{"formula": "Be4Te3O", "sg": "Amm2, #38", "xc": "DFT-r2SCAN", "average volume per atom [Å³ per atom]": 19.1}
{"formula": "BaMg2As2", "sg": "I4/mmm", "xc": "DFT (LDA)", "theoretical electronic band gap [eV]": 0.54}
{"formula": "IrPdCuGa", "sg": "F-43m, #216", "case": "at 10 GPa", "xc": "PET-OMat-S (machine-learned potential)", "remark": "without LO-TO splitting", "highest Γ-point phonon frequency [cm⁻¹]": 229}
{"formula": "FrAu2CuSe2", "sg": "C2/m", "xc": "DFT-HSE06", "theoretical electronic band gap [eV]": 2.12}